Computed values

L21 Rh$_{2}$MnGe (110)
functional: PET-MAD (on structures that it relaxed, not DFT)
dissociative adsorption barrier of gas-phase CH$_{4}$ (MLIP, on MLIP-relaxed structures): 0.08 eV
CH$_{4}$ dissociation barrier from the adsorbed state, with energies and relaxed structures from a machine-learned interatomic potential: 0.37 eV

GaSb–AlSb alloy (40% AlSb) doped with Ge to 10^20.11 cm⁻³, grown at 700 °C, anion share 0 and a hydrogen partial pressure of 10^−3 bar, with a post-growth anneal at 350 °C
functional: VASP (PBEsol with hybrid band edges)
log₁₀ of the valence-band hole concentration in cm⁻³: 19.90
acceptor ionisation energy: 0.0187 eV
base-10 logarithm of the equilibrium solubility in cm⁻³: 20.25
supersaturation expressed as a chemical potential difference: -0.0346 eV

lithium zinc vanadate (P4122, #91)
functional: r2SCAN
net magnetic moment μ: 0.00 μB/atom

TlCuBeSe$_{2}$ (I$\bar{4}$m2)
functional: r2SCAN+rVV10
average volume per atom: 20.3 Å³ per atom